DFT-PBEsol run on GaAlSb2 in R3m, rhombohedral finished: modulus of elasticity in shear = 30 GPa, elastic modulus = 76 GPa
r2SCAN+rVV10 run on Zr3NbO in Pm-3m, cubic finished: net magnetic moment μ = 0.00 μB/atom
r2SCAN+rVV10 run on NaHg2O2I in P6222, hexagonal finished: B_0 = 43 GPa
r2SCAN+rVV10 run on RbCu2TaTe4 in Ama2 finished: volumetric mass density = 6.08 g/cc, ΔE vs. competing phases = -5 meV/atom, atomisation energy per atom = 3.96 eV per atom
DFT (r2SCAN) run on AgZnGa in F-43m finished: modulus of elasticity in shear = 5 GPa, elastic modulus = 13 GPa
DFT (r2SCAN) run on Ca2NiIn8(001) surface in P4/mmm, tetragonal finished: ΔE_ads of undissociated H2S at the r²SCAN level = -0.47 eV
DFT (r2SCAN) run on Th2CH2 in P-3m1, trigonal finished: cell volume per atom = 15.9 Å³ per atom
HSE06 with spin-orbit coupling where it matters, at 300 K run on dolomite-type MgSn(BO3)2 finished: m*_DOS,e (HSE06) = 0.73 m0
DFT (r2SCAN) run on Zr2Fe3Ni4(20-1) surface in C2/m, monoclinic finished: E_vac − E_F = 3.93 eV
hybrid DFT (HSE06) run on Mg4TcIn8Sn3As16 in I-4m2, tetragonal finished: calculated E_gap = 0.82 eV
r2SCAN+rVV10 run on Sr2Cd6Sn3 in P-62m, hexagonal finished: volumetric mass density = 6.78 g/cc, ΔE vs. competing phases = 8 meV/atom, atomisation energy per atom = 2.38 eV per atom, density of states at the Fermi level = 0.23 per eV per atom
r2SCAN+rVV10 run on NbPdGe in Pnma, orthorhombic finished: modulus of elasticity in shear = 69 GPa, elastic modulus = 185 GPa
DFT (r2SCAN) run on Ba8La15TiO32 in C2/m finished: modulus of elasticity in shear = 27 GPa, elastic modulus = 74 GPa
DFT (LDA) run on Cu5Au6 in Immm, orthorhombic finished: cell volume per atom = 14.5 Å³ per atom
PET-MAD, on structures that it relaxed and DFT didn't run on rock salt TiN(100) surface (remark: on (100), O next to Ti, H to N and Ti) finished: H2O dissociation barrier from the adsorbed state, with energies and relaxed structures from a machine-learned interatomic potential = 0.56 eV, transition-state energy for H2O dissociation (MLIP energies and geometries) = -0.03 eV
DFT (r2SCAN) run on DyBi2O4Cl in P4/mmm, tetragonal finished: modulus of elasticity in shear = 41 GPa, elastic modulus = 105 GPa
r2SCAN+rVV10 run on TiSn(BO3)2 in R-3, rhombohedral finished: net magnetic moment μ = 0.00 μB/atom
DFT (r2SCAN) run on Zr5Mo(100) surface in C2/m, monoclinic finished: surface energy γ = 1.37 J m-2
DFT (r2SCAN) run on Ca3MgSn2O8(001) surface in C2/c, monoclinic finished: E_vac − E_VBM = 4.72 eV
band alignment in G0W0 (on r2SCAN's bands) run on InSbSe(001) surface in Pm, monoclinic finished: ionization energy (G0W0) = 5.94 eV, G0W0 electron affinity of the most stable surface = 4.41 eV
DFT (r2SCAN) run on V2Rh5Ge in Cmmm, orthorhombic finished: ΔE_f = -0.48 eV per atom
DFT (r2SCAN) run on Ni2Si in I4/mmm, tetragonal finished: modulus of elasticity in shear = 57 GPa, elastic modulus = 156 GPa; vs measured: Ni2Si (Pnma): Young's modulus = 160.88 GPa
DFT (r2SCAN) run on CuPd16Se31 in P1, triclinic finished: net magnetic moment μ = 0.00 μB/atom
DFT (r2SCAN) run on ThNi5Si3 in Pnma, orthorhombic finished: cell volume per atom = 13.3 Å³ per atom
DFT (r2SCAN) run on In8Rh(PF6)7F6 in P1, triclinic (remark: the magnetic order is undecided) finished: maximum local magnetic moment = 0.16 μ_B, μ_0M = 0.00 T, FM stabilisation energy against the most favourable competing order = 0.0 meV per magnetic atom
r2SCAN+U run on Ca3Mo2O7 in Cmc21 finished: cell volume per atom = 12.7 Å³ per atom
DFT (r2SCAN) run on Li4PdSn in Cmcm, orthorhombic finished: cell volume per atom = 15.9 Å³ per atom
hybrid DFT (HSE06) run on Gd2HfO5 in Cmcm, orthorhombic finished: cell volume per atom = 16.0 Å³ per atom
r2SCAN, against HSE06's band edges run on SbO(AsO4) in P212121, orthorhombic, Ge atom occupying an As lattice site (GeAs) finished: deepest defect level measured from the nearest band edge = 1.52 eV, E_A − E_V of the dopant = 1.52 eV
DFT (r2SCAN) run on C15 YFe2 in Fd-3m, cubic finished: net magnetic moment μ = 1.23 μB/atom; vs measured: saturation moment per atom = 0.97 μB
the study of adsorption in HSE06 (starting from r2SCAN's structures) run on LaNi5Zn7(001) surface in Imm2, orthorhombic finished: ΔE_ads(COOH) at the HSE06 level = -1.39 eV, HSE06-calculated ΔΔE_ads(COOH − HCOO) = 1.447 eV, ΔE_ads(HCOO) at the HSE06 level = -2.84 eV
r2SCAN+U+rVV10 run on orthorhombic CaMoO3(100) surface finished: surface energy γ = 1.60 J m-2